Q: What does r2SCAN give for the neutral point defect Hᵢ in monoclinic Mg₂Ru₂P [C2/m, #12] (supercell of 30 atoms)?
A: The largest shift of a host atom is 0.117 Å.

Task: estimate the PBEsol result for the point defect Si_Sn in monoclinic SnGe₅ [P2₁/m, #11] (1 out of 8).
Answer: substitution energy -0.07 eV

Task: estimate the PBEsol result for the point defect Ni_Au in hexagonal NbAu₂ [P6/mmm, #191] (1 out of 18).
Answer: substitution energy -0.24 eV

Q: What does MS0 give for tetragonal ordered MgSe₀.₈Te₀.₂ [I4̄m2, #119]?
A: The calculated smallest direct gap is 2.936 eV.

Task: estimate the HSE06 result for the neutral point defect V_Mo in trigonal Ti₃Mo₃Ge₂Si [P31m, #157] (27-atom supercell, referenced to the pure elements) (remark: doubtful: it includes the strain energy of another functional's geometry).
Answer: formation energy 1.67 eV

Task: estimate the r2SCAN result for the point defect Be_Ge (site 2 of 2) in ST12 Ge (1 out of 24) (remark: doubtful: it includes the strain energy of another functional's geometry).
Answer: substitution energy 2.02 eV

Q: What does r²SCAN+rVV10 give for the point defect Bi_Cu in orthorhombic CuGeO₃ (1 out of 6) (remark: not the ground state; doubtful: two programs disagree under rVV10)?
A: The net spin moment of the cell is 4 μB and the largest spin moment on one atom is 0.657 μB.

Q: What does r²SCAN+SOC give for the (11-20) surface of La2GaTe [R-3m] (10.8 Å film)?
A: The density of states within about 0.2 eV of the Fermi level is 0.629 states/eV per atom.

Q: What does vdW-DF3-opt1 give for the point defect Co_Pt in tetragonal HfRuPtSi₂ [I4̄m2, #119] (1 out of 5)?
A: The density of states within about 0.4 eV of the Fermi level is 0.385 states/eV per atom.

Q: What does HSE06 give for N substituting for O (next to 1 Cr) in In2CrTeO8 [Cmmm] (1 in 16)?
A: The calculated widest gap near the Fermi level is 2.228 eV, the calculated gap between filled and empty levels is 2.228 eV, the net spin moment of the cell is 3 μB and the largest spin moment on one atom is 1.865 μB.

Task: estimate the r2SCAN result for trigonal CoPt₂Ni₉ [P3̄m1, #164].
Answer: bulk modulus 212 GPa

Task: estimate the r2SCAN result for the (100) face of monoclinic ordered HgS₀.₆Se₀.₄ [C2, #5] (slab thickness = 14.2 Å).
Answer: electron affinity 5.10 eV

Task: estimate the PBEsol result for Ca6AgGa5 [Cmmm].
Answer: lattice constant a 5.106 Å, lattice constant b 15.33 Å, lattice constant c 7.253 Å, density 4.076 g/cm³, mean distance to the nearest neighbour 3.123 Å and shortest distance between two atoms 3.117 Å

Task: estimate the vdW-DF-C09 result for the point defect Pd_Ir in tetragonal Ir₂CuZn₅ [I4/mmm, #139] (1 out of 8).
Answer: density of states within about 0.4 eV of the Fermi level 0.348 states/eV per atom

Q: What does PBEsol give for the (110) face of tetragonal Rh₂NiAl₃ [P4/mmm, #123] (slab thickness = 6.3 Å)?
A: The density of states within about 0.2 eV of the Fermi level is 0.410 states/eV per atom.

Task: estimate the r2SCAN result for a neutral Mg vacancy in MgCdZn2O4 [P2/m] (32-atom cell).
Answer: mean outward shift of the defect site's first shell of neighbours 0.208 Å and largest shift of a host atom 0.238 Å

Task: estimate the rev-vdW-DF2 result for Ge substituting for Si (5-fold site) in La2Pt4CuSi3 [C222] (1 in 9).
Answer: density of states within about 0.4 eV of the Fermi level 0.513 states/eV per atom

Q: What does PBEsol+D3(BJ) give for AuAg [Pmma]?
A: The calculated band gap is 0.00 eV.

Task: estimate the r2SCAN result for tetragonal Ru₂CoNiAl₄ [I4/mmm, #139].
Answer: formation energy -0.67 eV/atom

Task: estimate the PBEsol result for the (010) face of monoclinic La₃Ag₂Ga₄ [C2/m, #12] (slab thickness = 9.2 Å).
Answer: work function 3.46 eV

Task: estimate the PBEsol result for the point defect Ga_Sn in tetragonal Ba₃Rh₄Sn₄ [I4̄2m, #121] (1 out of 12).
Answer: substitution energy 0.34 eV

Task: estimate the LDA result for the (001) surface of SnO2 [Fd-3m] (4.5 Å film) (remark: doubtful: it includes the strain energy of another functional's geometry).
Answer: surface energy 1.16 J/m2

Q: What does HSE06 give for the (11-20) surface of BaAu2Sn [R-3m] (11.9 Å film)?
A: The density of states within about 0.2 eV of the Fermi level is 0.344 states/eV per atom.

Q: What does r²SCAN+rVV10 give for the neutral point defect V_Sb in trigonal Sn₂Sb₂Se₅ [P3̄m1, #164] (supercell of 36 atoms)?
A: The mean outward shift of the defect site's first shell of neighbours is 0.062 Å and the largest shift of a host atom is 0.239 Å.

Task: estimate the PBEsol result for the (100) face of monoclinic HfO₂ [C2/m, #12] (slab thickness = 7.7 Å).
Answer: surface energy 1.14 J/m2

Task: estimate the HSE06 result for the point defect Ni_Al in cubic TiMo₂Al [F4̄3m, #216] (1 out of 16) (remark: doubtful).
Answer: substitution energy -0.01 eV

Task: estimate the r2SCAN result for the neutral point defect V_Al in hexagonal Fe₃Al₂Si [P6₃/mmc, #194] (supercell of 36 atoms).
Answer: density of states within about 0.4 eV of the Fermi level 0.424 states/eV per atom, spin polarisation near the Fermi level -26.74 %, net spin moment of the cell 32 μB and largest spin moment on one atom 1.978 μB

Task: estimate the r2SCAN result for triclinic Ba₂Ga₂Al₂Se₅S₃ [P1, #1].
Answer: bulk modulus 31 GPa

Task: estimate the r2SCAN result for the neutral point defect V_Ni in tetragonal NiCo₂Te₄ [I4₁/amd, #141] (supercell of 28 atoms).
Answer: mean outward shift of the defect site's first shell of neighbours 0.022 Å and largest shift of a host atom 0.023 Å

Q: What does BEEF-vdW give for the (110) face of cubic PdCuZnAl [F4̄3m, #216] (slab thickness = 8.4 Å) (remark: doubtful: it includes the strain energy of another functional's geometry)?
A: The surface energy is 1.18 J/m2.

Task: estimate the HSE06 result for the neutral point defect V_Ag in hexagonal SrAgSi [P6₃/mmc, #194] (24-atom supercell, referenced to the pure elements) (remark: doubtful: it includes the strain energy of another functional's geometry).
Answer: formation energy 1.43 eV

Task: estimate the HSE06 result for the neutral point defect Fᵢ in monoclinic SnHfGe₂O₇ [C2, #5] (supercell of 33 atoms).
Answer: calculated widest gap near the Fermi level 2.103 eV, calculated gap between filled and empty levels 1.316 eV, net spin moment of the cell 1 μB and largest spin moment on one atom 0.233 μB